First-principles data

When the reaction N-H* + GaMe3 → N-GaMe2* + CH4 (first ligand exchange) on NH2/H-terminated Si(100)-(2×1) (one of each per dimer, all NH2 on the same side of the dimer row) (lateral cell size 1.18 nm²) is calculated with r²SCAN+rVV10 (remark: its k-points omit Γ, so the gap may be too wide), the slab ε_LUMO referenced to the vacuum level (after the step, any evolved gas removed) is -3.32 eV.